Relaxed structures from a DFT study of these cases:
- bulk wurtzite Al0.67Sc0.33N; ordered alloy with zigzag chains of the rarer cation, stress-free
- bulk rock-salt TiN; stress-free
- a shorted capacitor of wurtzite Al0.67Sc0.33N (0001) between Ti-ended TiN(111) electrodes; 8 cation planes thick, ordered alloy with zigzag chains of the rarer cation, rock-salt TiN strained to fit the film, single domain

They can include metastable forms, forms that only their symmetry keeps from distorting, and reference structures, such as a clean host or a free molecule. Many lattices were held, and may come from another functional. Learned potentials proposed many of the starting structures, and made any amorphous part.

A periodic stack of film and electrode (16 Al, 1 F, 36 N, 8 Sc and 16 Ti atoms), relaxed in r2SCAN+rVV10 with its third lattice vector free:
77
Lattice="5.6364 0 0 -2.8182 4.9051 0 -1.2603 2.4561 30.2988" pbc="T T T"
N 2.959 1.841 1.751
N 0.142 3.062 1.754
N 2.673 4.903 2.082
Sc -0.838 4.904 2.237
Al -0.932 1.692 2.443
Al 1.887 3.211 2.445
N 4.621 1.8 4.299
N 1.804 3.101 4.301
N -0.749 4.903 4.411
Sc 2.795 4.904 4.756
Al 2.848 1.664 4.906
Al 0.029 3.237 4.906
N 2.917 1.767 6.779
N 0.097 3.133 6.779
N 2.699 4.904 6.922
Sc -0.869 4.903 7.33
Al 4.705 1.67 7.371
Al 1.887 3.231 7.366
N 1.811 3.131 9.243
N 4.629 1.773 9.252
N -0.787 4.904 9.484
Sc 2.754 4.901 9.823
Al 2.85 1.695 9.868
Al 0.038 3.212 9.868
N 2.932 1.806 11.74
N 0.127 3.108 11.741
N 2.681 4.904 11.975
Sc -0.833 4.906 12.229
Al 4.698 1.697 12.366
Al 1.883 3.215 12.402
N 4.62 1.81 14.229
N 1.807 3.113 14.303
N -0.74 4.91 14.337
Sc 2.814 4.944 14.684
Al 2.867 1.64 14.864
Al -0.005 3.248 14.863
N 2.908 1.742 16.759
N 0.054 3.14 16.757
N 2.687 4.919 16.779
Al 1.885 3.264 17.031
Al 4.704 1.636 17.428
Sc -0.928 4.902 17.458
F 1.885 3.251 18.885
Ti 0.46 2.432 20.263
Ti 3.319 2.424 20.258
Ti 1.902 4.917 20.252
Ti -0.924 4.892 20.406
N -0.929 3.247 21.499
N 1.892 3.261 21.478
N -2.344 5.72 21.498
N 0.495 5.714 21.5
Ti 0.486 4.075 22.738
Ti 3.297 4.078 22.742
Ti -0.928 6.539 22.737
Ti 1.892 6.532 22.74
N 0.481 2.444 24.015
N 3.299 2.443 24.03
N -0.928 4.896 24.023
N 1.888 4.893 24.032
Ti 1.881 3.249 25.321
Ti -0.921 3.257 25.321
Ti -2.335 5.721 25.318
Ti 0.472 5.707 25.311
N 3.291 4.08 26.529
N 1.889 6.56 26.548
N 0.496 4.072 26.576
N -0.942 6.516 26.569
Ti 3.286 2.451 27.725
Ti -0.937 4.867 27.737
Ti 1.902 4.959 27.738
Ti 0.492 2.443 27.808
N 3.281 4.235 29.389
N 0.456 5.57 29.363
N 0.714 2.453 30.023
Sc 4.28 2.452 30.222
Al 1.531 4.117 30.204
Al -1.294 5.689 30.209

A periodic stack of film and electrode (16 Al, 1 F, 36 N, 8 Sc and 16 Ti atoms), relaxed in r2SCAN+rVV10 with its third lattice vector free:
77
Lattice="5.6364 0 0 -2.8182 4.9051 0 0.082 -0.4373 30.083" pbc="T T T"
Sc 0.505 1.163 0.177
N 2.977 1.742 1.649
N 0.17 2.965 1.604
N 5.545 0.037 2.121
Al 1.947 3.214 2.31
Sc -0.783 4.849 2.395
Al -0.955 1.671 2.482
N 1.77 3.074 4.201
N -1.054 1.825 4.304
N 2.049 -0.014 4.543
Sc 5.566 -0.021 4.753
Al 2.815 1.69 4.938
Al 0.035 3.21 4.944
N 2.904 1.792 6.794
N 0.102 3.103 6.797
N 5.472 -0.009 6.904
Sc 1.925 -0.008 7.286
Al -0.95 1.661 7.399
Al 1.872 3.233 7.418
N -1.018 1.765 9.272
N 1.802 3.132 9.285
N 2.019 -0.006 9.428
Sc -0.053 -0.003 9.854
Al 2.833 1.669 9.885
Al 0.013 3.224 9.884
N 2.908 1.768 11.758
N 0.088 3.121 11.757
N 5.502 -0.007 11.987
Sc 1.962 -0.008 12.346
Al -0.954 1.686 12.393
Al 1.864 3.204 12.391
N -1.041 1.791 14.26
N 1.777 3.097 14.259
N 2.039 -0.009 14.478
Sc -0.077 -0.009 14.77
Al 2.831 1.68 14.909
Al 0.013 3.207 14.91
N 2.903 1.799 16.788
N 0.084 3.09 16.79
N 5.428 -0.006 16.853
Sc 1.894 -0.007 17.344
Al -0.955 1.642 17.397
Al 1.865 3.249 17.394
Ti 4.768 -0.01 19.917
Ti 3.304 2.428 19.959
Ti 0.499 2.472 19.957
Ti 1.921 -0.005 20.124
N 0.496 0.827 21.181
N 3.348 0.813 21.185
N -0.914 3.249 21.187
N 1.914 3.27 21.174
Ti -0.903 1.631 22.422
Ti 1.915 1.64 22.431
Ti -2.32 4.084 22.433
Ti 0.511 4.08 22.428
N 1.912 -0.002 23.727
N 4.735 0 23.726
N 0.504 2.45 23.733
N 3.326 2.454 23.723
Ti 0.499 0.817 25.022
Ti 3.325 0.818 24.988
Ti -0.91 3.265 25.02
Ti 1.919 3.271 25.007
N -0.904 1.642 26.249
N 1.908 1.641 26.216
N 0.512 4.082 26.215
N -2.322 4.08 26.252
Ti 1.938 0.011 27.436
Ti 4.695 0.013 27.453
Ti 3.304 2.409 27.484
Ti 0.523 2.458 27.554
N 1.882 1.57 28.839
F -2.375 4.07 28.813
N 0.577 4.145 28.82
N -0.931 1.708 29.06
Al 3.237 0.861 29.86
Al -0.451 3.264 30.055
